Simulation summary

1. the reaction Ru(CO)4* → Ru(CO)3* + CO* on Ru(0001) precovered with 3.9 H per nm², 1.02 nm² cell: r²SCAN+rVV10//rev-vdW-DF2 (remark: the same calculation in rev-vdW-DF2 missed its lab check on clean surfaces' barriers; a ligand is bound by another atom than usual; an adsorbed state may be short-lived; the search may have missed a lower arrangement of the layer; an earlier saddle may be higher) reaction barrier measured from the adsorbed reactant 0.40 eV
2. surface decomposition of AlFI$_2$* to AlI$_2$* + F* on the Al termination of Al$_3$Ti(110): rev-vdW-DF2 (remark: this method missed its lab check) reaction barrier measured from the adsorbed reactant 0.52 eV, saddle-point energy with respect to the gaseous reactant -1.88 eV